Computed values

We ran DFT-PBEsol on Cd2Zr3O8 (space group C2/m) (-1.6% uniaxial strain along [001]) and found that its calculated E_g (direct) is 3.428 eV.
When cubic NaK2P (space group Fm-3m, #225) is calculated with DFT-r2SCAN, the calculated E_g (direct) is 0.905 eV.
When tetragonal HfZr2SiO8 (space group P-42m, #111) (lattice parameters set to HfZr2TiO8 values) is calculated with DFT-HSE06, the calculated E_g (direct) is 5.399 eV.
When orthorhombic Mg4ZnO5 (space group Immm, #71) (-2% biaxial strain parallel to (010)) is calculated with DD-PBE0, the calculated E_g (direct) is 6.781 eV.
When tetragonal AcSBr (space group P4/nmm, #129) is calculated with DFT-PBEsol, the calculated E_g (direct) is 3.404 eV.
We ran vdW-DF-cx on rhombohedral AlGaSnI6 (space group R3, #146) (ε = +1% along [1-100], all other strain components zero) and found that its calculated E_g (direct) is 2.104 eV.
When MgTlAs (space group P4/nmm) is calculated with GLLB-SC, the calculated E_g (direct) is 0.907 eV.
We ran DFT-HSE06 on monoclinic Ba5SrS2Se4 (space group C2/m, #12) and found that its calculated E_g (direct) is 3.042 eV.